Q: What does LAK give for Ga2AlSb3 [P3m1] (P3m1 order with 33% unlike pairs) (remark: doubtful: it includes the strain energy of another functional's geometry)?
A: The total energy with respect to the P3m1 configuration with 17% unlike-atom pairs is 0.330 meV per atom.

Q: What does PBE give for YSc3Al2N6 [P3m1] (P3m1 order with 8% unlike pairs)?
A: The total energy with respect to the P3m1 configuration with 17% unlike-atom pairs is 2.196 meV per atom.

Q: What does SCAN give for GaAlN2 [P3m1] (P3m1 order with 50% unlike pairs) (remark: doubtful: it includes the strain energy of another functional's geometry)?
A: The total energy with respect to the P3m1 configuration with 17% unlike-atom pairs is -0.180 meV per atom.

Q: What does SevenNet-0 (machine-learned potential) give for ordered Mg<sub>0.5</sub>Zn<sub>0.5</sub>O [P3m1, trigonal] (P3m1 order with 33% unlike pairs)?
A: The total energy with respect to the P3m1 configuration with 17% unlike-atom pairs is -3.571 meV per atom.

Task: estimate the LDA result for ordered InSe<sub>0.75</sub>S<sub>0.25</sub> [P3m1, trigonal] (P3m1 order with 0% unlike pairs) (remark: doubtful: it includes the strain energy of another functional's geometry).
Answer: total energy with respect to the P3m1 configuration with 17% unlike-atom pairs -0.360 meV per atom

Q: What does SevenNet-l3i5 (machine-learned potential) give for ordered Ga<sub>0.5</sub>Al<sub>0.5</sub>As [P3m1, trigonal] (P3m1 order with 50% unlike pairs)?
A: The total energy with respect to the P3m1 configuration with 17% unlike-atom pairs is -2.408 meV per atom.